Calculated properties

## GeSY in I4/mmm, #139
PET-OMat-S (machine-learned potential) results
E_form: -1.4 eV atom⁻¹

## S2Sn6Te7 in P1, #1
LDA results
remark: doubtful: it includes the strain energy of another functional's geometry
energy of mixing ΔE_mix (reference states: Sn2Te3 and Sn2S3, both in space group R-3m): 25.96 meV atom⁻¹

## CoCuPt (100) surface in I4mm, #107, 10.6 Å slab
HSE06 results
work function φ: 4.4 eV

## PtSeTe in P-3m1, #164
r2SCAN+rVV10 results
average DOS within approximately ±0.4 eV of the Fermi level: 0.326 states/eV per atom

## AgPt2Te3 (0001) surface in P-3m1, #164, 5.2 Å slab
PBEsol results
theoretical band-gap energy: 0.4 eV

## CsLi2Br3 in P-4m2
HSE06 results
unit-cell parameter a: 4.265 Å
unit cell dimension c: 10.01 Å

## TiV5W6 in Immm, (001) surface, 13.0 Å film
PET-OMAD-S (machine-learned potential) results
surface energy: 3.1 J/m²

## TaNbCN in P3m1
PBEsol results
average DOS within approximately ±0.4 eV of the Fermi level: 0.492 states/eV per atom

## MoS2SeTeTi in Pm, #6
HSE06+D3(BJ) results
theoretical band-gap energy: 0.0 eV

## Al5Co6Ta (010) surface in Cmmm, #65, 18.3 Å slab
r2SCAN results
magnetic moment: 0.3 Bohr magnetons per atom

## Nb2W2S7Te in P3m1, Sb substituting for Nb (3-fold site), 25% Sb
rVV10 results
average DOS within approximately ±0.4 eV of the Fermi level: 0.394 states/eV per atom

## AlGa3InN6Sc in R3, #146
PET-OMat-S (machine-learned potential) results
isotropic shear modulus μ (Hill approximation): 76.38 GPa
Hill-averaged Young's modulus: 195.8 GPa
C11: 261.6 GPa
C12: 109.5 GPa
C13: 92.99 GPa
C33: 236.0 GPa

## Nb3Pt2Ta3 in R32, #155
PET-OMAD-S (machine-learned potential) results
remark: without LO-TO splitting
highest optical phonon frequency at Γ: 273 cm^-1

## HfN4Ti5 in P-1, #2, O substituting for N (next to 1 Hf and 5 Ti), 1-in-12 replacement
r2SCAN results
average DOS within approximately ±0.4 eV of the Fermi level: 0.531 states/eV per atom

## AuNa2Sn3 in P63/mmc, #194, In substituting for Na (6-fold site), 1-in-8 replacement
PBEsol results
substitutional energy: 0.8 eV

## stannite-type Cu2GeHgS4, Ti substituting for Hg, 1-in-5 replacement
HSE06 results
theoretical widest DOS gap near the Fermi level E_F: 0.885 eV
theoretical E_LUMO − E_HOMO: 0.739 eV
experiment: undoped Cu2GeHgS4 (high-temperature orthorhombic, Pmn21): band gap 1.6 eV